## Y3Mg3RhCuAu (P-6)
r²SCAN results
energy width ΔE of the hyperbolic window: 0.00 eV

## hexagonal CeMgPt (#189)
r²SCAN results
energy width ΔE of the hyperbolic window: 0.00 eV

## Mg3Pd (P63cm)
r²SCAN results
energy width ΔE of the hyperbolic window: 0.00 eV

## orthorhombic CaBi2 (#63)
r2SCAN+rVV10 results
energy width ΔE of the hyperbolic window: 0.47 eV

## tetragonal Cu5Zn2Si (#139)
r²SCAN results
energy width ΔE of the hyperbolic window: 0.00 eV

## tetragonal EuNi2Ge2 (#139)
r²SCAN results
energy width ΔE of the hyperbolic window: 0.00 eV

## orthorhombic Y2ZnS (#63)
r²SCAN results
energy width ΔE of the hyperbolic window: 0.00 eV